We ran our DFT code (r2SCAN) on WSe2:Nb ([Nb] = 10^20.55 cm⁻³, growth temperature 1100 °C, anion share 0.52) (remark: an upper limit) and found that its log10 of the compensating charge density in cm⁻³ is 12. When WS2:Nb ([Nb] = 10^20.7 cm⁻³, growth temperature 1100 °C, anion share 1) is calculated with VASP (PBEsol with hybrid band edges) (remark: an upper limit), the log10 of the compensating charge density in cm⁻³ is 12.